With SOGGA, we obtain for rhombohedral SrPt₂Ge (R3̄m) a density of states within about 0.4 eV of the Fermi level of 0.443 states/eV per atom.